First-principles data

crystal  symmetry  theory  result
Ca6Ge2NS  P21/c, no. 14  r2SCAN+rVV10  ρλ along the worst axis 83.4 ×10⁻¹⁶ Ω m²; spin polarisation of the current -62 %
Rb2Al2As2O7  P-3m1  r²SCAN  mean atomic volume 17.2 Å3/atom
Ga8Al  P-1  r²SCAN  formation energy from the elements 0.10 eV atom⁻¹
Li2MgTeSe4  Imma, no. 74  r²SCAN  mean Li Bader volume 4.0 Å3; mean Mg Bader volume 6.2 Å3; mean Te Bader volume 21.4 Å3; mean Se Bader volume 34.3 Å3
GdCo2B2C  I4/mmm, no. 139  r²SCAN  5d orbital population per Gd atom (occupied states) 2.0; occupied Gd 5d band centre relative to EF -3.70 eV; 4f orbital population per Gd atom (occupied states) 7.1; occupied Gd 4f band centre relative to EF -4.45 eV; 3d orbital population per Co atom (occupied states) 7.8; occupied Co 3d band centre relative to EF -2.06 eV
Ca2RhAg  P4/mmm, no. 123  r²SCAN  reflectance at 450 nm 62 %; reflectance at 550 nm 65 %; reflectance at 633 nm 72 %; reflectance at 650 nm 73 %
C9H6BrClO  P21/c  r2SCAN+rVV10  formation energy from the elements -0.12 eV atom⁻¹
YPd3Zn2  P63/mmc, no. 194  r²SCAN  real part of the dielectric function at 633 nm -4.8; dielectric loss factor ε″ at 633 nm wavelength 8.1